DFT results

We ran one-shot HSE06 on r2SCAN+rVV10 orbitals and geometries on a slab model of the monoclinic Hf0.5Zr0.5O2 (111) surface (P21/c, free-standing, 5 cation layers) (alternating Hf and Zr planes, -1.5% biaxial strain, clean surfaces) (remark: not checked against measurements) and found that its γ_surf (mean of both faces, relative to the equally strained crystal) is 1.23 J/m², its excess energy over the strain-free bulk monoclinic polymorph (P21/c) is 384.8 meV per cation and its ΔE_bulk of the parent crystal at the same strain vs. the strain-free m-phase (P21/c) is 20.7 meV per cation.
When the etch step (*N)3SiF + HF(g) → (*N)2SiF2 + *NH (HF breaking the Si-N back bond) on a-Si3N4 with coverages of 4.3 nm⁻² for F and 4.3 nm⁻² for NH (at the Si atom initially bonded to one F (1.58 Å) and three N (1.73, 1.77, 1.80 Å), 1.80 Å bond cleaved, 1.16 nm² surface cell) is calculated with r2SCAN+rVV10 (remark: one patch of a glass that a learned potential made; one site of one small amorphous model; the surface is metastable, as it has a lower form), the Hirshfeld charge at the saddle point on the Si atom taking part in the reaction is 0.53 e, the Hirshfeld charge at the saddle point on the F atom taking part in the reaction is -0.16 e and the Hirshfeld charge at the saddle point on the H atom taking part in the reaction is 0.09 e.
We ran r2SCAN on r2SCAN+rVV10 geometries on an N atom (bonded to H and 2 C, and to Si of the surface) of intact adsorbed HNEtMe on bare NiSi(010), in the setting Pnma, whose b is the shortest axis (coverage 0.89 per nm²) (remark: the thin slab distorts; the surface is metastable, as it has a lower form) and found that its Bader atomic charge q(N) in the electronic ground state is -1.38 e, its QTAIM charge of N in the presence of the core hole, including the hole's charge is -1.32 e and its number of electrons gained by the adsorbate on core-hole formation from Bader analysis, which overestimates the charge transfer is 0.37.
When the step with initial state cyclo[CCH(O)CH2CH2CCHCH2CH]* and final state CCHCH2CHCCH2CH2CHO* on Ru (0001) is calculated with RPBE//rev-vdW-DF2, the activation energy from the adsorbed reactant is 0.45 eV.
When the gas-phase ion-pair formation e⁻ + GaH(NEtMe) → GaH⁻ + NEtMe⁺ (rearranged) + e⁻ is calculated with r2SCAN-D4//ωB97X-D3(BJ) (remark: not checked against measurements), the Eth (thermochemical, 0 K) is 6.75 eV.
When gaseous CFClI2⁻ (doublet, anion of: chlorofluorodiiodomethane) is calculated with ωB97X-D3(BJ), the Hirshfeld spin density on F is 0.03, the Hirshfeld spin density on Cl is 0.07, the minimum Hirshfeld spin population on any I atom is 0.15 and the maximum Hirshfeld atomic spin population for I is 0.41.
We ran r2SCAN+rVV10//rev-vdW-DF2 on the reaction Mo(cyclo[CCHCHCHCH])CpCl2* → MoCpCl2* + cyclo[CCHCHCHCH]* on Mo(110) (remark: this method puts whole depositions too far uphill) and found that its reaction energy for separately adsorbed reactants and products is 0.48 eV.
We ran r2SCAN + spin-orbit coupling on Ti2Rh6B (Fm-3m, #225) (after r2SCAN structural relaxation) and found that its Sharvin conductance per unit area through the (001) plane is 0.676 ×10¹⁵ S/m², its Sharvin conductance per unit area through the (110) plane is 0.672 ×10¹⁵ S/m² and its Sharvin conductance per unit area through the (111) plane is 0.697 ×10¹⁵ S/m².
We ran PBE0-D3(BJ)//ωB97X-D3(BJ) on the gas-phase dissociative electron attachment e⁻ + MoOF4 → MoOF3⁻ + F (remark: not checked against measurements) and found that its Eth (thermochemical, 0 K) is 2.02 eV.
When the gas-phase reaction Se(nPr)2 → SeH(nPr) + propene is calculated with transition-state theory on CCSD(T)//PBE0-D3(BJ) (remark: not checked against measurements), the decadic logarithm of k∞ in s⁻¹ at a temperature of 200 °C is -16.8, the decadic logarithm of k∞ in s⁻¹ at a temperature of 300 °C is -11.4 and the decadic logarithm of k∞ in s⁻¹ at a temperature of 400 °C is -7.6.
We ran r2SCAN+rVV10 on the reaction Si-N + CH3OH → Si-OCH3 + H-N of one molecule with one Si-N bond in amorphous Si36N22C28H54 (SiCN:H, [H] = 39 at.%) (at one 1.77 Å bond picked for a low transition state, with the attacked Si bonded to 2 N and 2 C, and the leaving N to 1 H and 2 Si at angles of 116° and 118° to the bond, with the molecule beside it, before it reacts) (remark: the glass is a bond-switching model) and found that its Bader charge on Si at the site of attack is 2.87 e, its Bader charge on the leaving N atom is -1.91 e, its Bader charge on the O atom of the molecule is -1.19 e and its Bader effective charge of the H atom that undergoes transfer is 0.62 e.
We ran ωB97M-V//PBE0-D3(BJ) on the gas-phase reaction MoOF3 + NH3 → MoOF2(NH2) + HF (remark: not checked against measurements) and found that its enthalpy change of the reaction at 298 K is 29.6 kJ mol⁻¹, its reaction Gibbs energy, ΔrG, at T = 298 K and p = 1 bar is 34 kJ mol⁻¹, its reaction Gibbs energy, ΔrG, at T = 500 K and p = 1 bar is 35 kJ mol⁻¹ and its reaction Gibbs energy, ΔrG, at T = 700 K and p = 1 bar is 34 kJ mol⁻¹.
When intermediate 2 of the aqueous Si(OSiH3)(OH)2-OSiH3 + HF reaction (Si-O bond breaking, cluster model of SiO2) (1 further explicit water, etchant at 1 mol/L, associative path; at this point: adduct) is calculated with B3LYP-D4/C-PCM, the Si–O(leaving group) distance is 1.963 Å, the Si–F bond distance (new bond) is 1.683 Å and the angle between the newly bound group and the leaving group at the reaction center is 178 °.
When MoO2Cl2 adsorbed on Si(100)-(2×1) with H-Si-Si-H surface dimers (one H per dimer atom) (in-plane cell area 1.18 nm²) is calculated with rev-vdW-DF2//r2SCAN+rVV10 (remark: not checked against measurements; a lower, reacted state exists), the adsorption energy of the intact molecule, negative when bound is -0.38 eV.
When an In atom (bonded to 6 O; 2.67 Å from the defect) at interstitial H (charge +1; as a hydroxyl; nearest metals Zn at 2.5 Å, In at 2.7 Å, In at 2.7 Å, In at 2.7 Å and Zn at 2.9 Å) in a-InGaZnO (In:Ga:Zn = 2:1:3) is calculated with r²SCAN (remark: not checked against measurements; a learned potential made the glass; includes a lasting rearrangement of the glass; without the cell's charged background, about 0.2 eV higher per unit of positive charge; with the core hole its sign may differ), the initial-state indium 1s core-electron binding energy minus its mean value in the film without defects is -0.20 eV and the initial-state In 1s core-level binding energy shift relative to the same atom in the defect-free structure is 0.04 eV.
We ran r2SCAN+rVV10 on an orthorhombic (Pca2_1) Hf0.5Zr0.5O2(001) ferroelectric capacitor with W(110) electrodes at zero bias (8 cation planes thick, ordered alloy, bcc W strained to fit the film, single domain, polarization counted from cubic fluorite, with Si in place of all the outermost cations at its top interface, polarized away from the top interface, planes counted from the interface that the polarization points away from) (remark: not checked against measurements; an interface reacted) and found that its polar cation–anion offset (out of plane, cation plane no. 2) is 0.24 Å, its polar cation–anion offset (out of plane, cation plane no. 3) is 0.28 Å, its polar cation–anion offset (out of plane, cation plane no. 4) is 0.30 Å, its polar cation–anion offset (out of plane, cation plane no. 5) is 0.30 Å, its polar cation–anion offset (out of plane, cation plane no. 6) is 0.31 Å and its polar cation–anion offset (out of plane, cation plane no. 7) is 0.31 Å.